Calculated properties

With MACE-MPA-0 (machine-learned potential), we obtain for Sr2Bi2O2Te3 in C2/m (remark: without LO-TO splitting) a maximum zone-center phonon frequency (no LO-TO splitting) of 520 cm⁻¹.